| crystal | case | functional | remark | Gibbs energy barrier at 25 °C (largest rise from the reactants or any minimum reached first) [kJ/mol] |
|---|---|---|---|---|
| aqueous cleavage of the Si-O bond of SiF2-O in the ring SiF2O(SiH2O)4 (a cluster model of SiO2) by acid hydrolysis with H3O⁺ | 3 additional explicit waters, etchant concentration 1 mol/L, associative mechanism, alternative to the lowest-energy path located | r2SCAN-D4/SMD//B3LYP-D4 | this method missed its lab check; probably too high, as the hydronium must stay beside the bond | 74.8 |